First-principles data

an adlayer of (CH3)3CN on Mo/Si-terminated tetragonal MoSi2(110), 1.61 nm² cell by rev-vdW-DF2 (remark: not checked against measurements) => average formation energy ΔE_form per adsorbed species at 0.6 adsorbates/nm², with gaseous CH₄, NH₃ and H₂ as references 1.22 eV, average formation energy ΔE_form per adsorbed species at 1.2 adsorbates/nm², with gaseous CH₄, NH₃ and H₂ as references 1.26 eV, average formation energy ΔE_form per adsorbed species at 1.9 adsorbates/nm², with gaseous CH₄, NH₃ and H₂ as references 1.30 eV, average formation energy ΔE_form per adsorbed species at 2.5 adsorbates/nm², with gaseous CH₄, NH₃ and H₂ as references 1.50 eV, average formation energy ΔE_form per adsorbed species at 3.1 adsorbates/nm², with gaseous CH₄, NH₃ and H₂ as references 1.72 eV
isolated slab with 7 metal-atom layers built from bulk P21/c HfO₂ in the (001) orientation, bare by r²SCAN+rVV10 (remark: the same calculation in HSE06 missed its lab check; the k-mesh can miss a band edge) => ionization energy from the bulk VBM averaged over both surfaces 7.76 eV
wz-AlN:B (25 at.% of cations) with B in unbroken [0001] columns, stress-free, Al36B12N48 cell, single domain by DFT-r2SCAN (remark: not checked against measurements) => piezoelectric coefficient e33 1.12 C m⁻², piezoelectric coefficient e31 -0.44 C m⁻², piezoelectric coefficient e15 -0.11 C m⁻², clamped-film piezoelectric coefficient e31,f -0.81 C m⁻²
the gas-phase dissociative ionization e⁻ + WH2F → WH2⁺ (rearranged) + F + 2 e⁻ by B2GP-PLYP-D3(BJ)//ωB97X-D3(BJ) (remark: not checked against measurements) => 0 K thermochemical threshold energy 14.12 eV
the gas-phase reaction Si(CH3)2(N(CH3)2)2 + Si(O)(OSiH3)3 → Si(CH2)(CH3)(N(CH3)2)2 + Si(OH)(OSiH3)3, second reactant: a molecular model of a non-bridging oxygen, which is an Si-O radical; surface modeled: silica by transition-state theory with Eckart tunneling on r²SCAN-D4//ωB97X-D3(BJ) (remark: not checked against measurements; overstated, as the saddle lies below the reactants) => log10 k_HPL at 100 °C (k in cm³/molecule/s) -10.4, log10 k_HPL at 200 °C (k in cm³/molecule/s) -11.9, log10 k_HPL at 300 °C (k in cm³/molecule/s) -12.9, log10 k_HPL at 400 °C (k in cm³/molecule/s) -13.6
5-layer stack of BN in Ab Ca Bc Ca Ab stacking, sites lettered from the bottom, anions in capitals by rev-vdW-DF2 with spin-orbit coupling (remark: not checked against measurements) => valence band maximum at the K point with respect to the top-surface vacuum level -5.813 eV, VBM weight on layer 1 from the bottom 0.00 %, VBM weight on layer 2 from the bottom 0.00 %, VBM weight on layer 3 from the bottom 100 %, VBM weight on layer 4 from the bottom 0.00 %, VBM weight on layer 5 from the bottom 0.00 %
hafnon (hafnium silicate), Va_O-Va_O associate, charge -1, spin 1/2, about C1 symmetry, nucleus: Hf with 7 O at 2.11 to 2.28 Å, 3.49 Å from the atom with the most spin by DD-PBE0 on HSE06 geometries (remark: hardly checked against measurements for such a metal; this charge is never the stable one; the orbital term is left out, and may be large; the isotropic part lacks core polarization) => Hf-177 isotropic HFCC 44.0 MHz, axial part (A∥ − A_iso)/2 of the ¹⁷⁷Hf hyperfine tensor 5.01 MHz
hydroxylated α-cristobalite SiO₂(101) (single silanols, 4.9 OH/nm²), surface O atom (bonded to Si, and to Hf of the adsorbate; 0.3 Å below the adsorbate-free surface's top heavy atom) beside the adsorbed product of the step O-HfBr3* + NH3 → O-HfBr2(NH2)* + HBr (earlier: HfBr4 binds at O-H and loses Br as HBr), coverage 0.61 per nm² by PBEsol ΔSCF on r²SCAN+rVV10 geometries (remark: its lab check passed, but had no case like this; the product may have lower forms) => E_B(O 1s) (adsorbate-free surface E_vac = 0, calibrated to one experimental line) 537.17 eV, E_B(O 1s) − E_B(substrate O 1s) -0.77 eV
second transition state in the aqueous oxidation of the Ge-Ge bond of GeF3-GeH3 (a cluster model of germanium) by H2O2, 3 further explicit waters, etchant at 1 mol/L, multistep oxidation; at this point: Ge-O forms and 2 H transfers by B3LYP-D4/C-PCM (remark: the vibrations don't confirm a saddle) => d(Ge–Ge) for the bond to the leaving group 5.005 angstrom, absolute value of the imaginary frequency 8 cm-1
gas-phase abstraction Rh(cod)Cp + CH3 → Rh(cyclo[CH2CH2CHCHCH2CHCHCH])Cp + CH4, cod: 1,5-cyclooctadiene by ωB97X-D3(BJ) => C–H interatomic distance for the bond that reacts in the first reactant 1.10 angstrom, Mayer's bond order for the reacting carbon-hydrogen bond in the first-listed reactant 0.93, Hirshfeld charge q_Rh in reactant 1 0.35 e, net atomic charge on the first reactant's reaction-site C from Hirshfeld population analysis -0.08 e
reaction WF₆* + H* → WF₅* + HF* on Si-terminated tetragonal WSi₂(112) by optB88-vdW//rev-vdW-DF2 (remark: the same calculation in rev-vdW-DF2 missed its lab check; only an estimate, as no saddle converged; further bonds break past the saddle) => activation barrier with respect to the separately adsorbed reactants 1.62 eV
monoclinic gallium oxide, Cr_Ga, on the Ga site with 4 O neighbours at a mean 1.84 Å, net spin 1 μB at charge +2 and 2 μB at charge +1, in a metastable form at charge +1 by DFT-r2SCAN (remark: such values missed their lab check) => 0 K emission peak width (FWHM) for capture of a CBM electron by the +2 charge state 0.58 eV